| crystal | system | functional | remark | result |
|---|---|---|---|---|
| Si(110):H with one H per top Si | etch step (*Si)SiCl3 + Cl(g) → *Si• + SiCl4(g) (Cl• breaking the last Si-Si back bond; once the site has reacted with 2 HCl), 1.25 nm² supercell | r2SCAN+rVV10 | the group breaks off before the etchant binds | silicon-chlorine distance in the transition-state geometry, for the bond that forms 3.88 Å; Si···Si separation in the transition state, a bond that is broken 3.43 Å; lower bound on the imaginary-mode wavenumber of the transition state 89 cm-1 |
| (101) surface of α-cristobalite SiO2 with 4.9 F/nm² | etch step (*O)2SiF2 + Cl(g) → (*O)SiClF2 + *O• (Cl• breaking the Si-O back bond, from the Si side; once the site has reacted with 1 HF), 1.63 nm² supercell | r2SCAN+rVV10 | - | silicon-chlorine distance in the transition-state geometry, for the bond that forms 2.07 Å; r(Si-O) at the TS, bond broken 2.05 Å; lower bound on the imaginary-mode wavenumber of the transition state 216 cm-1 |
| β-Si3N4(0001) with NH2 and NH coverages of 6.0 and 6.0 nm⁻² | etch step (*N)2(*NH)Si(OCH3) + HCl(g) → (*N)2(*NH)SiCl + CH3OH(g) (HCl replacing OCH3), cell area 1.50 nm² | r2SCAN+rVV10 | the saddle may be that of another motion | Si-Cl distance at the transition state (a bond that the reaction forms) 3.24 Å; O-H distance at the transition state (a bond that the reaction forms) 1.00 Å; scissile Cl–H bond length in the transition structure 1.92 Å; scissile Si–O bond length in the transition structure 3.07 Å |